Computed values

Formula & Space group & Case & Theory & Energy of substitution [eV] \\
\hline
Ag₃CuIn₄Te₈ & P-4 & substitutional antimony on the tellurium site (next to 1 Ag, 1 Cu and 2 In), 1/16 substitution & r²SCAN+rVV10 & 1.06 \\
γ2-Mn₅Al₈ & - & substitutional rhenium on the manganese site (next to 6 Al and 6 Mn), 1/10 substitution & DFT (r2SCAN) & 0.06 \\
ordered In₀.₅Ga₀.₅P₀.₇₅As₀.₂₅ & Amm2 & substitutional aluminum on the indium site, 1/8 substitution & PET-OMat-S (machine-learned potential) & -0.75 \\
Sb₄O₅Cl₂ & P2₁/c & substitutional bromine on the chlorine site, 1/8 substitution & DFT (r2SCAN) & 0.31 \\